Calculated properties

an independent-particle absorption spectrum with spin-orbit coupling (r2SCAN, with G0W0's shift) predicts that CaBiO2Cl (space group P2_1/m, no. 11) (gap: G0W0, wavelength: 589, thickness: 500) has a theoretical SOC-included offset of the absorption edge above Eg of 0.32 eV, a SOC-included refractive index at a wavelength of 589 nm of 1.96 and a birefringence Δn at 589 nm including spin-orbit coupling of 0.119.